## Al/Ru-terminated RuAl(110) with one Ru atom 4.2 Å below the surface replaced by W
rev-vdW-DF2 results
height h of W above the top atoms of the bare surface: -4.00 angstrom
off-center displacement of W: 0.23 angstrom
W–Ru nearest-neighbour distance: 2.59 angstrom
W–Al nearest-neighbour distance: 2.68 angstrom
net Bader charge of W: -0.32 e
maximum host-atom displacement: 0.29 angstrom

## W in place of one Ti atom in the top plane of the Si/Ti-terminated C54-TiSi2(131) surface, a < b < c setting
rev-vdW-DF2 results
height h of W above the top atoms of the bare surface: -0.34 angstrom
off-center displacement of W: 0.29 angstrom
W–Si nearest-neighbour distance: 2.49 angstrom
W–Ti nearest-neighbour distance: 2.82 angstrom
net Bader charge of W: 0.01 e
maximum host-atom displacement: 0.16 angstrom